Computed values

LiSeO3F (space group #12) | HSE06+D3(BJ) | ΔHf: -1.32 eV/atom
Zr4SiSn (space group #97) | PET-OMat-S (machine-learned potential) | lowest zone-centre optic mode frequency (negative when imaginary): 100.6 cm-1